Calculated properties

crystal, symmetry, method, hole mass (harmonic mean over directions) [m_e]
SnCdNaCsS4, #82, MS0, 1.317